First-principles data

[r2SCAN with HSE06 band edges] orthorhombic perovskite calcium hafnium sulfide, Ca self-interstitial (Ca(i)), in the growth that favours it most (remark: further charges may be stable): energy of defect formation with the Fermi level at the gap centre = 1.51 eV
[r2SCAN with HSE06 band edges] BaSr2F6 (I4/mmm, No. 139), interstitial H atom (H(i)), in the growth that favours it most: energy of defect formation with the Fermi level at the gap centre = 1.36 eV
[r2SCAN+rVV10 with HSE06 band edges] Ba2BiInS5 (Cmc2_1, No. 36), F dopant on a S site (FS), site 4a at 0 0.5 0.91, in the growth that favours it most: energy of defect formation with the Fermi level at the gap centre = 0.86 eV
[r2SCAN with HSE06 band edges] Ca3VN3 (Cmcm, No. 63), Si dopant on a N site (Si(N)), site 8g at 0.19 0.62 0.25, in the growth that favours it most: energy of defect formation with the Fermi level at the gap centre = 3.11 eV
[r2SCAN with HSE06 band edges] Ba2LaSbO6 (R-3, No. 148), Si dopant on a Sb site (SiSb), in the growth that favours it most: energy of defect formation with the Fermi level at the gap centre = 2.18 eV
[r2SCAN+rVV10 with HSE06 band edges] KCdSb (P4/nmm), Sb vacancy, in the growth that favours it most (remark: further charges may be stable): energy of defect formation with the Fermi level at the gap centre = 1.16 eV
[r2SCAN with HSE06 band edges] CeHf3O8 (P-1, No. 2), Y dopant on a Ce site (YCe), in the growth that favours it most: energy of defect formation with the Fermi level at the gap centre = 0.05 eV
[r2SCAN with HSE06 band edges] post-titanite CaGe2O5, Ca vacancy (VCa), in the growth that favours it most (remark: further charges may be stable): energy of defect formation with the Fermi level at the gap centre = 3.36 eV
[r2SCAN with HSE06 band edges] BiBO3 (P21/c), interstitial O, in the growth that favours it most (remark: further charges may be stable): energy of defect formation with the Fermi level at the gap centre = 0.04 eV
[r2SCAN with HSE06 band edges] Sr6ZrO8 (Fm-3m, No. 225), O vacancy (VO), site 24e at 0.21 0 0, in the growth that favours it most (remark: further charges may be stable): energy of defect formation with the Fermi level at the gap centre = -0.76 eV
[r2SCAN+rVV10 with HSE06 band edges] MgHgSe2 (Cm, No. 8), Se vacancy (VSe), site 2a at 0.31 0 0.44, in the growth that favours it most (remark: further charges may be stable): energy of defect formation with the Fermi level at the gap centre = 1.34 eV
[r2SCAN with HSE06 band edges] arsenopyrite iron arsenide sulfide, Br dopant on a S site (BrS), in the growth that favours it most: energy of defect formation with the Fermi level at the gap centre = 2.23 eV
[r2SCAN with HSE06 band edges] wurtzite zinc monoxide, Na dopant on a Zn site (NaZn), in the growth that favours it most (remark: further charges may be stable): energy of defect formation with the Fermi level at the gap centre = 1.03 eV
[r2SCAN with HSE06 band edges] titanium orthosilicate (F-43m, No. 216), Co dopant on a Ti site (CoTi), in the growth that favours it most: energy of defect formation with the Fermi level at the gap centre = 1.75 eV
[r2SCAN+rVV10 with HSE06 band edges] galena (lead monosulfide) (Fm-3m, No. 225), Li dopant on a Pb site (LiPb), in the growth that favours it most: energy of defect formation with the Fermi level at the gap centre = -0.07 eV
[r2SCAN with HSE06 band edges] Sr2Sc2(B2O5)(BO3)2 (P-1, No. 2), Li dopant on a Sr site (LiSr), in the growth that favours it most (remark: further charges may be stable): energy of defect formation with the Fermi level at the gap centre = 0.35 eV
[r2SCAN with HSE06 band edges] LiAsF6 (R-3), interstitial Li, in the growth that favours it most (remark: further charges may be stable): energy of defect formation with the Fermi level at the gap centre = -0.27 eV
[r2SCAN with HSE06 band edges] dolomite (calcium magnesium dicarbonate), interstitial H atom (H(i)), in the growth that favours it most (remark: further charges may be stable): energy of defect formation with the Fermi level at the gap centre = 1.99 eV
[r2SCAN with HSE06 band edges] germanium disulphide (I-42d, No. 122), Ge vacancy (VGe), in the growth that favours it most (remark: further charges may be stable): energy of defect formation with the Fermi level at the gap centre = 1.90 eV
[r2SCAN with HSE06 band edges] Cs5BiMo4O16 (C2/c, No. 15), Bi antisite on the Mo site (BiMo), site 8f at 0.21 0.31 0.64, in the growth that favours it most: energy of defect formation with the Fermi level at the gap centre = 3.29 eV
[r2SCAN with HSE06 band edges] BaPd2S4 (P2_1/m, No. 11), Se dopant on a S site (SeS), site 2e at 0.8 0.25 0.51, in the growth that favours it most: energy of defect formation with the Fermi level at the gap centre = -0.05 eV
[r2SCAN with HSE06 band edges] ZnRhF5 (C2/c, No. 15), Zn vacancy (VZn), in the growth that favours it most (remark: further charges may be stable): energy of defect formation with the Fermi level at the gap centre = 0.23 eV
[r2SCAN with HSE06 band edges] Rb2TbYO4 (P-3m1), Mg on Y's site, in the growth that favours it most: energy of defect formation with the Fermi level at the gap centre = 0.51 eV
[r2SCAN with HSE06 band edges] IrF3 (R-3c), interstitial Li, in the growth that favours it most (remark: further charges may be stable): energy of defect formation with the Fermi level at the gap centre = 2.64 eV
[r2SCAN with HSE06 band edges] cubic BaZrO3 (Pm-3m), F on O's site, in the growth that favours it most (remark: further charges may be stable): energy of defect formation with the Fermi level at the gap centre = -1.37 eV
[r2SCAN+rVV10 with HSE06 band edges] Ga2SbSe4 (P4/nnc, No. 126), As dopant on a Se site (AsSe), in the growth that favours it most: energy of defect formation with the Fermi level at the gap centre = 0.37 eV
[r2SCAN+rVV10 with HSE06 band edges] RbAgSe4 (P2_12_12_1, No. 19), P dopant on a Se site (PSe), site 4a at 0.14 0.36 0.82, in the growth that favours it most: energy of defect formation with the Fermi level at the gap centre = 1.53 eV
[r2SCAN with HSE06 band edges] BaSrO2 (R-3m, No. 166), Tm dopant on a Sr site (TmSr), in the growth that favours it most: energy of defect formation with the Fermi level at the gap centre = -1.34 eV
[r2SCAN with HSE06 band edges] ZnBe3Se4 (P-43m, No. 215), Fe dopant on a Zn site (FeZn), in the growth that favours it most (remark: further charges may be stable): energy of defect formation with the Fermi level at the gap centre = 0.45 eV
[r2SCAN+rVV10 with HSE06 band edges] Ag2CdSiSe4 (I-42m, No. 121), Cd vacancy (VCd), in the growth that favours it most (remark: further charges may be stable): energy of defect formation with the Fermi level at the gap centre = 0.64 eV
[r2SCAN+rVV10 with HSE06 band edges] Ba2AgSb (Fm-3m, No. 225), Se dopant on a Sb site (SeSb), in the growth that favours it most: energy of defect formation with the Fermi level at the gap centre = 0.88 eV
[r2SCAN with HSE06 band edges] Cu2GaBS4 (I-4, No. 82), Cr dopant on a Cu site (CrCu), site 2a at 0 0 0, in the growth that favours it most: energy of defect formation with the Fermi level at the gap centre = 2.25 eV